First-principles data

crystal & symmetry & system & method & mean nearest-neighbour (NN) spacing [Å] & height difference between the highest and lowest nuclei in the film [Å] & minimum atomic pair distance r_min [Å] \\
\hline
Sn3Ni2 & #167 & (0001) surface plane, 10.9 Å slab & DFT (PBEsol) & 2.489 & 10.20 & 2.346 \\
SrMg2SnSi & I4mm & (100) surface, 4.6 Å film & r2SCAN meta-GGA & 2.767 & 2.477 & 2.645 \\
PtYbGe & #62 & (0 1 0) surface plane, 6.5 Å slab & r2SCAN meta-GGA & 2.655 & 4.597 & 2.519 \\
NdCoAsO & P4/nmm & (101) surface, 3.5 Å film & DFT (PBEsol) & 2.191 & 3.181 & 2.156 \\